Computed values

We ran RPBE//r²SCAN+rVV10 on the etch step (*O)SiF3 + CF3(g) → *O• + SiF3(CF3)(g) (CF3• breaking the last Si-O back bond, from the Si side; once the site has reacted with 2 HF) on a-SiO₂ with 4.1 F/nm² (initial bond lengths at one Si site: Si–F 1.56, 1.57, 1.57 Å, Si–O 1.60 Å, cell area 1.45 nm²) (remark: r2SCAN+rVV10 missed its lab check on barriers; a lower path may exist; one patch of a glass that a learned potential made; one site of one small amorphous model; semilocal DFT tends to lower or remove radicals' barriers; the surface is metastable, as it has a lower form) and found that its activation energy Ea, referenced to the adsorbed state is 2.74 eV and its ETS − E_separated reactants is 3.12 eV. When the etch step (*Ge)2(*GeH)Ge(OH) + HF(g) → (*Ge)2(*GeH)GeF + H2O(g) (HF replacing OH) on (100) face of germanium in the 2×1 reconstruction, with each dimer passivated by one OH and one H and OH confined to one side of the row (Ge with initial-state bonds to O at 1.80 Å and to Ge at 2.44, 2.45 and 2.52 Å, 1.80 Å bond cleaving, in a 1.28 nm² cell) is calculated with HSE06-D3(BJ)//r²SCAN+rVV10 (remark: r2SCAN+rVV10 missed its lab check on barriers), the forward barrier from the adsorbed state is 0.66 eV, the energy of the transition state with respect to the infinitely separated reactants is -0.08 eV, the activation energy of the reverse reaction starting from the adsorbed products is 0.66 eV and the effective activation energy Ea,eff (largest rise from any state to any subsequent state, desorption included) is 0.66 eV. We ran RPBE//r²SCAN+rVV10 on the etch step (*Si)2(*SiH)Si(NH2) + HF(g) → (*Si)(*SiH)SiF(NH2) + *SiH (HF breaking the Si-Si back bond) on (100) face of silicon in the 2×1 reconstruction, with each dimer passivated by one NH₂ and one H and NH₂ confined to one side of the row (1.18 nm² surface cell) (remark: r2SCAN+rVV10 missed its lab check on barriers) and found that its forward barrier from the adsorbed state is 1.87 eV, its energy of the transition state with respect to the infinitely separated reactants is 1.37 eV and its ΔE‡_rev is 1.56 eV. When the reaction N-H* + N-AlMe(OiPr)* → (N)2Al(OiPr)* + CH4 (later ligand exchange; following N-H* + AlMe2(OiPr) → N-AlMe(OiPr)* + CH4; the grafted Al is bonded to one N and two NH2 of the surface) on β-Si₃N₄(0001) with respective NH₂ and NH surface densities of 6.0 and 6.0 nm⁻² (1.50 nm² supercell) is calculated with rev-vdW-DF2//r²SCAN+rVV10 (remark: r2SCAN+rVV10 missed its lab check on barriers; a higher saddle may lie on the way; other bonds change too), the activation energy is 0.99 eV and the reverse barrier height measured from the adsorbed product state is 1.25 eV. We ran r²SCAN+rVV10 on the etch step (*GeH)(*Si)2Si(OH) + HCl(g) → (*GeH)(*Si)2SiCl + H2O(g) (HCl replacing OH) on (100)-oriented Si₀.₅Ge₀.₅ with every surface dimer passivated as Si–OH and Ge–H, on alternate sides of the dimer row (Si site, nearest neighbors before the step: O 1.66 Å, Si 2.35 Å, Si 2.36 Å, Ge 2.47 Å, bond broken: 1.66 Å, cell area: 1.22 nm²) (remark: this method missed its lab check on barriers; one random arrangement of the alloy) and found that its forward barrier from the adsorbed state is 0.79 eV, its energy of the transition state with respect to the infinitely separated reactants is 0.32 eV and its activation energy of the reverse reaction starting from the adsorbed products is 0.97 eV.